Crystal & Space group & Case & Method & Remark & CBM effective mass [m_0] \\
\hline
monoclinic Cd4ZnSeS4 & Cm, No. 8 & - & PW91 & - & 0.11 \\
Mg2ZnCd3SSe5 & P3m1 & - & GGA-PBEsol & - & 0.11 \\
monoclinic Cu2InGaW4O16 & C2, No. 5 & - & LDA & doubtful & 1.92 \\
monoclinic Sn2S3Se & Cm, No. 8 & 2D sheet, 1 layer & GLLB-SC & - & 0.38 \\
alpha-Li3N & - & - & WC & - & 0.31 \\
rhombohedral CdCl2 & R-3m, No. 166 & 2D sheet, 1 layer & r2SCAN+D4 & - & 0.47 \\
triclinic Cd2Mg3ZnO6 & P1, No. 1 & - & GGA-PBEsol & - & 0.23 \\
MgCdZn2O4 & P3m1 & - & LDA & - & 0.16 \\
Na3OCl & Pm-3m & - & PW91 & - & 0.36 \\
rhombohedral GeSb2Se2Te2 & R3m, No. 160 & 2D sheet, 1 layer & rev-vdW-DF2 & - & 0.10 \\
monoclinic SnSSe & Cm, No. 8 & 2D sheet, 1 layer & PBE+D3 & doubtful & 0.34 \\
monoclinic Al6As2PSb3 & Cm, No. 8 & - & PW91 & - & 0.12 \\
monoclinic HfSn2N4 & P21/m, No. 11 & - & SCAN & - & 0.31 \\
monoclinic Al2Ga2PAs2Sb & P2, No. 3 & - & GGA-PBEsol & - & 0.09 \\
Cs2Pb2Cl3IBr2 & Pmm2 & - & r²SCAN & - & 0.27 \\
orthorhombic Ti2N2O & Cmc21, No. 36 & - & LDA & - & 0.90 \\